Q: What does r2SCAN+U give for La2NiTiO6 (space group P-1)?
A: The ρ_calc is 6.52 g/cm³ and the decomposition energy ΔE_d (compound minus competing phases) is 17 meV/atom.